Simulation summary

We ran PBEsol ΔSCF on r2SCAN geometries on a Zr atom (bonded to 5 O at 2.03 to 2.33 Å and 1 H at 2.11 Å; bonded to the added H; 3.0 Å into the orthorhombic Hf0.5Zr0.5O2 from the electrode's outer plane that the polarization points away from) at interstitial H (1.5 Å into the orthorhombic Hf0.5Zr0.5O2 from the electrode's outer plane that the polarization points away from) in a stack of o-phase Hf$_{0.5}$Zr$_{0.5}$O$_2$ with W(001) top and bottom electrodes (remark: atoms' shifts narrowly missed their lab check; one small model of the interface; a final state screened by an electron from the metal, up to 1 eV under the poorly screened one; the oxide's binding energies are probably too high) and found that its Fermi-referenced Zr 3d binding energy of the solid minus the vacuum-referenced value for ZrF$_4$ gas is -9.50 eV. We ran LAK ΔSCF on r2SCAN geometries on a Zr atom (bonded to 7 O at 2.00 to 2.53 Å and 1 N at 2.39 Å; bonded to the added N; 2.8 Å into the orthorhombic Hf0.5Zr0.5O2 from the electrode's outer plane that the polarization points away from) at interstitial N (1.4 Å outside the electrode's outer plane that the polarization points away from) in a stack of TiN(111)/o-Hf$_{0.5}$Zr$_{0.5}$O$_2$/TiN(111) capacitor with 5.6 excess O atoms/nm² (remark: atoms' shifts narrowly missed their lab check; one small model of the interface; the oxide has a head-to-head domain wall; includes a wider rearrangement of the stack; atoms move off their sites; a final state screened by an electron from the metal, up to 1 eV under the poorly screened one; the oxide's binding energies are probably too high) and found that its Fermi-referenced Zr 3d binding energy of the solid minus the vacuum-referenced value for ZrF$_4$ gas is -9.28 eV.